Simulation summary

[r2SCAN] Nb2WRh (P4/mmm, tetragonal): average Bader volume per Nb atom = 14.0 Å3, average Bader volume per W atom = 18.7 Å3, average Bader volume per Rh atom = 19.1 Å3
[r²SCAN+rVV10] Sn5SbSe4 (I4/m, tetragonal): CIELAB lightness L* = 85, a* value = -3, b* value = 1, chroma (C*ab) = 3